First-principles data

a Si vacancy with added H near the interface of SiO2 on the polar faces of 4H-SiC, 0.7 Å into the 4H-SiC from interface 1, the Si face, (0001), of 4H-SiC against SiO2 by r2SCAN (remark: one site in one model; a broken-symmetry spin state; the same calculation in HSE06 missed its lab check) -> Et − Ev (-1/-2), 4H-SiC 1.48 eV